Computed values

r2SCAN+rVV10 on rescaled r2SCAN geometries gives the bound He–vacancy pair, with the vacancy on the C site, in cubic TaC (space group Fm3̄m) (remark: not checked against measurements) a log10 of the vacancies per host atom needed to trap half of the He (100 °C) of -29.5, a log10 of the vacancies per host atom needed to trap half of the He (400 °C) of -17.0 and a log10 of the vacancies per host atom needed to trap half of the He (800 °C) of -11.3.